Calculated properties

| Compound | Symmetry | observed | Theory | Result |
|---|---|---|---|---|
| CaFeCO2 | P4/mmm, no. 123 | - | DFT-PBE | crystal density 4.087 g cm⁻³; average nearest-neighbor distance 2.053 angstrom; a-axis length 3.967 angstrom; c-axis length 3.613 angstrom; avg. NN distance at the Ca site (12 neighbors) 2.724 angstrom |
| NaTe2O6 | Fd-3m, no. 227 | - | DFT-PBE | crystal density 4.331 g cm⁻³; average nearest-neighbor distance 2.129 angstrom; a-axis length 10.47 angstrom; avg. NN distance at the Na site (6 neighbors) 3.173 angstrom |
| FeS | F-43m, no. 216 | FeS (troilite, P-62c): density = 4.84 g/cm³ (X-ray density) | DFT-PBE | crystal density 4.806 g cm⁻³; average nearest-neighbor distance 2.145 angstrom; a-axis length 4.953 angstrom; d_min(Fe–any atom) 2.145 angstrom |
| H2TaNbO6 | R3, no. 146 | - | DFT-PBE | crystal density 6.706 g cm⁻³; average nearest-neighbor distance 1.560 angstrom; a-axis length 4.687 angstrom; c-axis length 14.52 angstrom; avg. NN distance at the H site (6 neighbors) 2.183 angstrom |
| Mg4SSe3 | Cc, no. 9 | - | DFT-PBEsol | crystal density 3.019 g cm⁻³; average nearest-neighbor distance 2.509 angstrom; a-axis length 8.337 angstrom; length of lattice vector b 14.46 angstrom; c-axis length 7.878 angstrom; interaxial angle β in the conventional cell 121.9 ° |
| LiNbCl3 | P63/mmc, no. 194 | - | DFT-PBEsol | crystal density 2.502 g cm⁻³; average nearest-neighbor distance 2.344 angstrom; a-axis length 7.741 angstrom; c-axis length 5.274 angstrom; average distance from the Cl site to the atoms in its nearest-neighbour shell 2.294 angstrom |
| Mn3SeTe2 | P-3m1, no. 164 | - | DFT-PBEsol | crystal density 6.753 g cm⁻³; average nearest-neighbor distance 2.693 angstrom; a-axis length 3.864 angstrom; c-axis length 9.489 angstrom; avg. NN distance at the Mn site (6 neighbors) 2.738 angstrom |
| AgAl5 | P2/m, no. 10 | - | DFT-PBE | crystal density 4.016 g cm⁻³; average nearest-neighbor distance 2.828 angstrom; a-axis length 4.962 angstrom; length of lattice vector b 2.917 angstrom; c-axis length 6.936 angstrom; interaxial angle β in the conventional cell 90.15 ° |